[DFT (r2SCAN)] Mg substituting for Ru at the coincidence interface of RuAl(110) with O-terminated α-quartz SiO2(0001), one solute atom per 1.26 nm², matched at 10:6 surface cells, rotated by 0°, SiO2 strained by 1.1% and -1% (remark: not checked against measurements; an idealized interface, with no sites tried inside the SiO2; the partner has distorted; may not be fully relaxed; the host has moments that may be an artifact; the interface was relaxed in a higher electronic state; the conductor would break within itself first; the fracture surfaces are metastable; the bare oxygen-rich face may have a lower form): E_seg^FS, substitutional solute from bulk RuAl to the RuAl fracture surface (negative = bound) = -1.55 eV
[DFT (r2SCAN)] P_Al at the RuAl(110)//Ti(0001) CSL interface, interfacial solute density of one atom per 1.26 nm², 10:18 surface cells in coincidence at 5.3°, titanium layer strained by -2.2% and -4.2% (remark: not checked against measurements; an idealized interface, with no sites tried inside the Ti; the conductor would break within itself first): E_seg^FS, substitutional solute from bulk RuAl to the RuAl fracture surface (negative = bound) = -0.70 eV